| compound | system | functional | remark | computed change in the band gap on doping (between the host-like band edges) [eV] |
|---|---|---|---|---|
| CdTe (F-43m) with As replacing 6.25% of the Te atoms (9.0×10²⁰ cm⁻³) | non-SOC calculation, ordered array of charge-neutral dopants, undoped r2SCAN+rVV10 cell parameters | TASK on r2SCAN geometries | the same calculation in HSE06 missed its lab check | -0.106 |